formula & symmetry & case & theory & remark & static dielectric constant κ \\
\hline
CaMgS$_{2}$ & #123 & - & PBEsol & - & 22 \\
ordered Cs$_{0.5}$Rb$_{0.5}$CdP & #99 & - & r2SCAN & doubtful & 15 \\
NaBi$_{2}$TaO$_{6}$ & #146 & -1.5% biaxial strain in the (10-10) plane & PBEsol & - & 28 \\
LaInS3 & Pnma & - & r2SCAN & - & 23 \\